First-principles data

formula & case & functional & remark & result \\
\hline
gaseous AsCl2(NiPr2)⁺ & doublet, cation of: dichloro(diisopropylamino)arsine & ωB97X-D3(BJ) & the ion is at best metastable & q$_{Hirshfeld}$(As) 0.45 e; q$_{Hirshfeld}$ per Cl atom -0.03 e; net Hirshfeld charge on the diisopropylamido (NiPr₂) ligand 0.61 e; net Hirshfeld spin population at the As site 0.01; Hirshfeld atomic spin population of each Cl 0.02; Hirshfeld α−β spin population on the diisopropylamido ligand 0.95 \\
gaseous AsCl2(hmds) & name: (bis(trimethylsilyl)amino)dichloroarsine & ωB97X-D3(BJ) & - & q$_{Hirshfeld}$(As) 0.38 e; least positive chlorine partial atomic charge (Hirshfeld) -0.15 e; most positive stockholder (Hirshfeld) charge of any Cl atom -0.13 e; q$_{Hirsh}$(N(SiMe₃)₂) -0.09 e \\